Task: estimate the DFT-HSE06 result for O vacancy with 2 added H atoms near the amorphous Al2O3/amorphous InGaZn4O7 interface (5.2 Å into the a-Al2O3 from interface 1) (remark: one site in one model).
Answer: total spin magnetisation in charge state +1 1 μB and largest Hirshfeld atomic magnetic moment, on O, in charge state +1 0.54 μB